DFT results

At the BEEF-vdW level, Fe6GaTl [P4/mmm] shows a D(E) averaged from about 0.2 eV below to about 0.2 eV above E$_F$ of 0.486 states/eV per atom, a spin polarisation in the vicinity of the Fermi level of -56.57 % and a largest atomic spin magnetic moment of 2.496 μB. At the r²SCAN-L level, Se1 Zr3 [#63] (+4.5% uniaxial strain along [010]) shows a D(E) averaged from about 0.2 eV below to about 0.2 eV above E$_F$ of 0.769 states/eV per atom. According to HSE, Heusler TiRu2Ga [Fm-3m] has a D(E) averaged from about 0.2 eV below to about 0.2 eV above E$_F$ of 0.648 states/eV per atom and an average Fermi velocity of 4.112 10⁵ m/s. At the GGA-PBEsol level, Ag3 Cl5 [#12] (+2% uniaxial strain along [010]) shows a D(E) averaged from about 0.2 eV below to about 0.2 eV above E$_F$ of 0.280 states/eV per atom, a strain energy per atom of 0.427 meV per atom and a stress along the uniaxial loading direction (positive for tension) of 0.410 GPa. According to HSE, Al3 Fe2 Hf3 Rh1 [#189] has a D(E) averaged from about 0.2 eV below to about 0.2 eV above E$_F$ of 0.575 states/eV per atom. At the rVV10 level, Pb2In2S3Po2 [P-3m1] (+1.6% biaxial strain in the (0001) plane) shows a D(E) averaged from about 0.2 eV below to about 0.2 eV above E$_F$ of 0.166 states/eV per atom. According to mBEEF, Au1 Ga4 Pt3 Sr2 [#115] (+2% biaxial strain in the (001) plane, other dimensions held) has a D(E) averaged from about 0.2 eV below to about 0.2 eV above E$_F$ of 0.455 states/eV per atom. At the GGA-PBEsol level, Co2MnPd [P4/nmm] shows a D(E) averaged from about 0.2 eV below to about 0.2 eV above E$_F$ of 1.318 states/eV per atom, a spin polarisation in the vicinity of the Fermi level of 0.08 %, a largest atomic spin magnetic moment of 2.422 μB, an atomic orbital magnetic moment (most magnetic element) of 0.011 μB, a Voigt–Reuss–Hill shear modulus of 89.14 GPa and a polycrystalline Young's modulus (Hill) of 231.4 GPa. According to GGA-PBEsol, Au1 Mg1 Sb1 [#216] (-2% biaxial strain in the (001) plane) has a D(E) averaged from about 0.2 eV below to about 0.2 eV above E$_F$ of 0.172 states/eV per atom, an average Fermi velocity of 6.944 10⁵ m/s, a strain energy per atom of 5.229 meV per atom and an average in-plane stress (tensile positive) of -1.857 GPa. According to rSCAN, ruthenium monoboride [#187] (at 4.5 GPa) has a D(E) averaged from about 0.2 eV below to about 0.2 eV above E$_F$ of 0.263 states/eV per atom and an average Fermi velocity of 6.988 10⁵ m/s. According to GGA-PBEsol, B1 In3 P4 [#44] (-2.4% biaxial strain in the (001) plane) has a D(E) averaged from about 0.2 eV below to about 0.2 eV above E$_F$ of 0.171 states/eV per atom, a strain energy per atom of 6.191 meV per atom and an average in-plane stress (tensile positive) of -1.610 GPa. According to GGA-PBEsol, Al4 Pt3 [#166] (on the lattice of Rh3Al4) has a D(E) averaged from about 0.2 eV below to about 0.2 eV above E$_F$ of 0.333 states/eV per atom. According to AM05, Ca2 Co1 Rh3 [#166] has a D(E) averaged from about 0.2 eV below to about 0.2 eV above E$_F$ of 1.101 states/eV per atom, a spin polarisation in the vicinity of the Fermi level of -37.08 % and a largest atomic spin magnetic moment of 1.355 μB. According to optB88-vdW, Cu2 Ge1 Sb2 Sr1 [#164] (-2% biaxial strain in the (0001) plane) has a D(E) averaged from about 0.2 eV below to about 0.2 eV above E$_F$ of 0.118 states/eV per atom. At the DFT-LDA level, Sr2IrBiO6 [P-1] (remark: not the ground state) shows a D(E) averaged from about 0.2 eV below to about 0.2 eV above E$_F$ of 0.637 states/eV per atom, a spin polarisation in the vicinity of the Fermi level of -11.50 % and a largest atomic spin magnetic moment of 0.359 μB. According to GGA-PBEsol, delafossite RhPdO$_2$ (-1.6% uniaxial strain along [0001]) has a D(E) averaged from about 0.2 eV below to about 0.2 eV above E$_F$ of 0.163 states/eV per atom, an average Fermi velocity of 5.399 10⁵ m/s, a strain energy per atom of 2.777 meV per atom and a stress along the uniaxial loading direction (positive for tension) of -4.635 GPa. At the GGA-PBEsol level, Co1 Ir4 La1 [#65] (at 10 GPa) shows a D(E) averaged from about 0.2 eV below to about 0.2 eV above E$_F$ of 1.248 states/eV per atom. According to OFR2, Cu1 Ge2 Y1 Zn1 [#107] has a D(E) averaged from about 0.2 eV below to about 0.2 eV above E$_F$ of 0.287 states/eV per atom. At the GGA-PBEsol level, Cr1 P2 Ru1 [#26] shows a D(E) averaged from about 0.2 eV below to about 0.2 eV above E$_F$ of 0.773 states/eV per atom. According to r²SCAN, Ag3 Cu5 [#10] (+1.5% biaxial strain in the (001) plane) (remark: doubtful: the k-mesh, or the interpolation on it, may be too coarse) has a D(E) averaged from about 0.2 eV below to about 0.2 eV above E$_F$ of 0.284 states/eV per atom. At the SCAN level, Fe3 Ta2 Zr1 [#123] (+2.4% biaxial strain in the (001) plane) shows a D(E) averaged from about 0.2 eV below to about 0.2 eV above E$_F$ of 0.610 states/eV per atom, a spin polarisation in the vicinity of the Fermi level of 54.15 % and a largest atomic spin magnetic moment of 1.423 μB. According to DFT-LDA, As1 Ba2 Cu2 P1 [#187] has a D(E) averaged from about 0.2 eV below to about 0.2 eV above E$_F$ of 0.179 states/eV per atom. At the DFT-LDA level, NaCl-type gallium telluride (+0.5% uniaxial strain along [110]) shows a D(E) averaged from about 0.2 eV below to about 0.2 eV above E$_F$ of 0.379 states/eV per atom, an average Fermi velocity of 11.97 10⁵ m/s, a strain energy per atom of 0.094 meV per atom and a stress along the uniaxial loading direction (positive for tension) of 0.267 GPa. At the GGA-PBEsol level, Hf2 Ni1 Si4 Zr1 [#25] shows a D(E) averaged from about 0.2 eV below to about 0.2 eV above E$_F$ of 0.373 states/eV per atom. According to rVV10, MgCu2Ga [I-4m2] has a D(E) averaged from about 0.2 eV below to about 0.2 eV above E$_F$ of 0.313 states/eV per atom and an average Fermi velocity of 8.544 10⁵ m/s. At the r²SCAN level, Cu3 S4 Zn1 [#215] shows a D(E) averaged from about 0.2 eV below to about 0.2 eV above E$_F$ of 0.666 states/eV per atom. According to DFT-LDA, B2 ScCu has a D(E) averaged from about 0.2 eV below to about 0.2 eV above E$_F$ of 0.696 states/eV per atom and an average Fermi velocity of 4.758 10⁵ m/s. At the GGA-PBEsol level, Ag1 Ni1 Si2 Zr1 [#119] shows a D(E) averaged from about 0.2 eV below to about 0.2 eV above E$_F$ of 0.327 states/eV per atom, a Voigt–Reuss–Hill shear modulus of 70.04 GPa, a polycrystalline Young's modulus (Hill) of 183.6 GPa, an elastic constant C$_{11}$ of 221.8 GPa, an elastic constant C$_{12}$ of 121.7 GPa and an elastic constant C$_{13}$ of 126.8 GPa. According to PBEsol+SOC, Cr1 Pd3 [#139] (-2.4% biaxial strain in the (001) plane, other dimensions held) has a D(E) averaged from about 0.2 eV below to about 0.2 eV above E$_F$ of 1.180 states/eV per atom, a largest atomic spin magnetic moment of 2.520 μB and a highest atom-resolved orbital moment m$_L$ in absolute value of 0.028 μB. According to r²SCAN, Co1 Li4 Y5 [#123] has a D(E) averaged from about 0.2 eV below to about 0.2 eV above E$_F$ of 0.922 states/eV per atom, a spin polarisation in the vicinity of the Fermi level of -1.08 % and a largest atomic spin magnetic moment of 1.573 μB. According to GGA-PBEsol, ZrNi3Ge2Si2 [Pm] (+3.6% shear strain between [010] and [100]) has a D(E) averaged from about 0.2 eV below to about 0.2 eV above E$_F$ of 0.423 states/eV per atom, a strain energy per atom of 3.402 meV per atom and a τ of 2.210 GPa. At the GGA-PBEsol level, Mg3Y3AuSi2 [P-62m] shows a D(E) averaged from about 0.2 eV below to about 0.2 eV above E$_F$ of 0.280 states/eV per atom, a Voigt–Reuss–Hill shear modulus of 54.30 GPa, a polycrystalline Young's modulus (Hill) of 132.6 GPa, an elastic constant C$_{11}$ of 141.7 GPa, an elastic constant C$_{12}$ of 31.67 GPa and an elastic constant C$_{13}$ of 61.56 GPa.